Calculated properties

N2 Ta1 Ti1 (P6$_3$/mmc); DFT-r2SCAN; crystallographic density D$_x$ 10.59 g/cm³; E$_{coh}$ per atom 7.14 eV atom⁻¹; Fermi-level density of states 0.465 per eV per atom
Mg1 N3 Zr2 (Immm); DFT-r2SCAN; crystallographic density D$_x$ 5.94 g/cm³; E$_{hull}$ (compound itself excluded from the hull) 14 meV per atom; E$_{coh}$ per atom 6.30 eV atom⁻¹; Fermi-level density of states 0.20 per eV per atom
Be13BCl5F24 (Cm); DFT-r2SCAN; crystallographic density D$_x$ 2.04 g/cm³; E$_{coh}$ per atom 5.05 eV atom⁻¹
MgBe2(PO4)2 (P-3c1); DFT-r2SCAN; crystallographic density D$_x$ 2.93 g/cm³; E$_{hull}$ (compound itself excluded from the hull) 36 meV per atom; E$_{coh}$ per atom 5.73 eV atom⁻¹
MnSiO$_3$ clinopyroxene; r2SCAN+U; crystallographic density D$_x$ 3.78 g/cm³; E$_{hull}$ (compound itself excluded from the hull) -1 meV per atom [observed: density 3.819 g/cm³ (primitive clinopyroxene)]
La2 Tl1 (Pnma); DFT-r2SCAN; crystallographic density D$_x$ 8.02 g/cm³; E$_{hull}$ (compound itself excluded from the hull) 5 meV per atom; E$_{coh}$ per atom 3.74 eV atom⁻¹; Fermi-level density of states 0.85 per eV per atom
C6 K1 Si1 Sr1 Zn1 (P$\bar{6}$m2); DFT-r2SCAN; crystallographic density D$_x$ 3.08 g/cm³; E$_{hull}$ (compound itself excluded from the hull) 36 meV per atom; E$_{coh}$ per atom 5.60 eV atom⁻¹; Fermi-level density of states 0.22 per eV per atom
As2 O5 (P2$_1$/c); DFT-r2SCAN; crystallographic density D$_x$ 4.78 g/cm³; E$_{hull}$ (compound itself excluded from the hull) 60 meV per atom; E$_{coh}$ per atom 4.00 eV atom⁻¹ [observed: As2 O5 (P212121): cohesive energy 4.0329 eV per atom (0 K); As2 O5 (phase not stated): density 4.32 g/cm³ (amorphous powder)]
B3 H1 Ir4 (I4/mcm); DFT-PBEsol; crystallographic density D$_x$ 16.38 g/cm³; E$_{hull}$ (compound itself excluded from the hull) 315 meV per atom; Fermi-level density of states 0.32 per eV per atom
Ru1 Sc2 (I4/mmm); DFT-r2SCAN; crystallographic density D$_x$ 5.33 g/cm³; E$_{hull}$ (compound itself excluded from the hull) -15 meV per atom; E$_{coh}$ per atom 5.29 eV atom⁻¹; Fermi-level density of states 0.12 per eV per atom
Cu5 Te5 Tl2 (Cmcm); DFT-PBEsol; crystallographic density D$_x$ 7.96 g/cm³; E$_{hull}$ (compound itself excluded from the hull) 6 meV per atom; Fermi-level density of states 0.23 per eV per atom
Ni4 Pr1 Ru1 (Cmmm); DFT-r2SCAN; crystallographic density D$_x$ 8.94 g/cm³; E$_{hull}$ (compound itself excluded from the hull) 41 meV per atom; Fermi-level density of states 0.74 per eV per atom